intermetallic RuTi [No. 221], scandium diffusion via vacancies, on Ti's site, paired with a vacancy of Ti | r2SCAN meta-GGA | q$_{Bader}$(Sc) at the transition state 1.50 e | magnetic moment of Sc at the transition state 0 μB | transition-state relaxation volume 2.8 Å^3 | shortest Sc-Ru interatomic distance at the saddle point 2.67 Å | shortest Sc-Ti interatomic distance at the saddle point 3.06 Å
wurtzite AlN [No. 186], complex of hafnium incorporated on the aluminum sublattice and scandium incorporated on the aluminum sublattice, charge +1, atom: Sc with 5 N at 2.02 to 2.81 Å, part of the defect | r2SCAN meta-GGA | Sc Bader charge q (ground state) 1.84 e
Sc_i in amorphous Si$_{2}$N$_{2}$O, charge +3, mean over cells' lowest sites | r2SCAN meta-GGA (remark: a learned potential made the glass; the guest binds to a flaw of the glass in some cells) | q$_{Bader}$(Sc) 2.11 e | net spin magnetization 0.0 μB
C-type O$_{3}$Sc$_{2}$, complex of an oxygen vacancy and a scandium vacancy, charge -3, on the Sc site with 6 O at 2.12 Å | r2SCAN meta-GGA (remark: the vacancy's electrons may be shared out unevenly) | mean Bader charge on 2 Sc atoms at 4.0 Å from the defect centre 2.06 e